DFT results

Compound & Symmetry & Case & Method & Remark & C$_Q$(¹⁷O) [MHz] & Voronoi atomic spin population ρ [electrons] \\
\hline
sapphire (Al$_2$O$_3$) & - & vacancy-Zn pair (Va$_{Al}$–Zn$_{Al}$), charge -1, spin 3/2, about C1 symmetry, nucleus: O with 4 Al at 1.86 to 2.07 Å, 2.28 Å from the atom with the most spin & r2SCAN on HSE06 geometries & the ground state is unsure & 3.25 & 0.143 \\
α-quartz GeO2 & P3121 & Y on Ge's site next to interstitial H, charge +1, spin 1/2, about C1 symmetry, nucleus: O with 1 Ge at 1.79 Å and 1 Y at 3.03 Å, with the most spin & r2SCAN on HSE06 geometries & a lower, rearranged state exists & -13.9 & 0.921 \\